Calculations on hafnium nitride (HfN) in P6$_{3}$/mmc, No. 194 (uniaxial [0001] strain of -0.75%) with PBEsol yield a mean density of states in a window of roughly ±0.2 eV centred on E$_{F}$ of 0.249 states/eV per atom, an energy difference ΔE with respect to the unstrained lattice of 1.167 meV per atom and a uniaxial normal stress (compression negative) of -4.108 GPa. With PBEsol, we obtain for ScAuAg in P4/mmm a mean density of states in a window of roughly ±0.2 eV centred on E$_{F}$ of 0.392 states/eV per atom, a VRH shear modulus G of 44.44 GPa, a polycrystalline Young's modulus (Hill) of 118.8 GPa, an elastic stiffness coefficient c$_{11}$ of 142.4 GPa, an elastic stiffness coefficient c$_{12}$ of 119.8 GPa and an elastic stiffness coefficient c$_{13}$ of 89.28 GPa. With rev-vdW-DF2, we obtain for NiGeO$_{2}$ in P4/nmm, No. 129 a mean density of states in a window of roughly ±0.2 eV centred on E$_{F}$ of 0.195 states/eV per atom. Calculations on lanthanum chromium copper phosphide (La$_{2}$CrCu$_{3}$P$_{4}$) in P$\bar{4}$m2, No. 115 (keeping the La$_{2}$CrIr$_{3}$P$_{4}$ lattice) with optB88-vdW (remark: doubtful) yield a mean density of states in a window of roughly ±0.2 eV centred on E$_{F}$ of 0.370 states/eV per atom. Calculations on NbPt3 in I4/mmm (+1.2% biaxial strain in the (001) plane) with LDA (remark: doubtful: the average over energy may be far from the value at the Fermi level itself, and can even change the other way) yield a mean density of states in a window of roughly ±0.2 eV centred on E$_{F}$ of 0.516 states/eV per atom. With GFN1-xTB (tight binding), we obtain for ordered Ge$_{0.5}$Si$_{3.5}$C in Imm2, No. 44 ([010]–[001] shear strain: +1.5%) a mean density of states in a window of roughly ±0.2 eV centred on E$_{F}$ of 0.064 states/eV per atom. Calculations on intermetallic Ni$_{2}$CuSn in Fm$\bar{3}$m, No. 225 ([110]–[001] shear strain: +3%) with r2SCAN+rVV10 yield a mean density of states in a window of roughly ±0.2 eV centred on E$_{F}$ of 0.513 states/eV per atom, a Fermi-surface average of v$_{F}$ of 6.476 10⁵ m/s, an energy difference ΔE with respect to the unstrained lattice of 3.649 meV per atom and a shear stress τ of 3.076 GPa. Calculations on GeSc$_{2}$HfO$_{6}$ in P$\bar{6}$m2, No. 187 (keeping the CdSc$_{2}$HfO$_{6}$ lattice) with r2SCAN yield a mean density of states in a window of roughly ±0.2 eV centred on E$_{F}$ of 0.108 states/eV per atom. Calculations on Cr3Si-type Nb$_{3}$Si ((001) plane strained biaxially by -2.25%, remaining dimensions unchanged) with HSE06 yield a mean density of states in a window of roughly ±0.2 eV centred on E$_{F}$ of 0.782 states/eV per atom. With rSCAN, we obtain for PtCuGaAl in F-43m a mean density of states in a window of roughly ±0.2 eV centred on E$_{F}$ of 0.210 states/eV per atom and a Fermi-surface average of v$_{F}$ of 11.97 10⁵ m/s. Calculations on ordered Hf$_{2}$CTe$_{0.5}$Se$_{0.5}$ in P$\bar{6}$m2, No. 187 with rVV10 yield a mean density of states in a window of roughly ±0.2 eV centred on E$_{F}$ of 0.196 states/eV per atom. Measurements on MnPd2Sn (Fm-3m) find an ordered moment of 4.2 μB (for Mn). With HSE06, we obtain for L21 MnPd$_{2}$Sn a mean density of states in a window of roughly ±0.2 eV centred on E$_{F}$ of 0.301 states/eV per atom, a spin polarization near the Fermi level of -7.38 % and a largest on-site spin moment of 4.372 μ_B.